{"compound": "Pt occupying a lattice site of Si with additional H near the interface between a film of SiO2 and its Si(001) substrate", "system": "Si side of interface 1, d = 3.6 Å", "method": "r²SCAN", "remark": "one site in one model; one charge is only metastable; not checked against measurements", "(-1/-2) charge transition level above the Si VBM [eV]": 1.16}
{"compound": "Si vacancy near the HfO2/Si(001) interface", "system": "8.5 Å into the Si from interface 2, the lower (001) face of Si against HfO2, at a site bonded to 4 Si", "method": "HISS", "remark": "one site in one model; the same calculation in HSE06 missed its lab check", "(0/-1) charge transition level above the Si VBM [eV]": 0.95}
{"compound": "O interstitial near the interfaces of HfO2 on SiO2 on Si(001)", "system": "d = 0.8 Å into Si from interface 1, upper SiO2/Si(001) face, 2-fold Si coordination for q = 0, 2-fold for q = -2", "method": "HISS", "remark": "one site in one model; the defect moves or rebonds away from this site; not converged with the cell's size; its depth differs with its charge; the same calculation in HSE06 missed its lab check", "(0/-2) charge transition level above the Si VBM [eV]": 1.25}
{"compound": "interstitial H near the interface of ZrO2/SiO2 on Si(001)", "system": "2.4 Å into the amorphous ZrO2 from interface 2, the first interface of SiO2 with ZrO2, bonded to 1 O at charge +1, bonded to 2 Zr at charge -1", "method": "HISS", "remark": "one site in one model; not converged with the cell's size; the same calculation in HSE06 missed its lab check", "(+1/-1) charge transition level above the Si VBM [eV]": 0.89}
{"compound": "P occupying a lattice site of Si with additional H near the interface between a film of Si3N4 and its Si(001) substrate", "system": "Si side of interface 1, d = 1.2 Å", "method": "HISS", "remark": "one site in one model; the same calculation in HSE06 missed its lab check", "(+2/0) charge transition level above the Si VBM [eV]": 0.37}
{"compound": "a Si vacancy with added 3 H near the interface of Si4O5N2 on Si(001)", "system": "3.4 Å into the Si from interface 1", "method": "HISS", "remark": "one site in one model; the same calculation in HSE06 missed its lab check", "(+1/0) charge transition level above the Si VBM [eV]": 0.20, "(0/-1) charge transition level above the Si VBM [eV]": 1.26}
{"compound": "O interstitial near the interfaces of Hf0.5Zr0.5O2 on SiO2 on Si(001)", "system": "defect 0.9 Å deep in amorphous SiO2 from its interface (no. 1) with the top surface of (001)-oriented Si, bonding to 2 Si at net charge +1 and 2 Si at -2", "method": "r²SCAN", "remark": "one site in one model; a metastable level in HSE06; its rebonding leaves an atom further out short of a bond; the defect moves or rebonds away from this site; not converged with the cell's size; the same calculation in HSE06 missed its lab check", "(0/-1) charge transition level above the Si VBM [eV]": 0.58}
{"compound": "nitrogen vacancy (V_N) in the vicinity of the Si2N2O/Si(001) interface", "system": "Si side of interface 1, d = 0.2 Å", "method": "HSE06", "remark": "one site in one model; the defect moves or rebonds away from this site; this method missed its lab check", "(+1/0) charge transition level above the Si VBM [eV]": 0.65}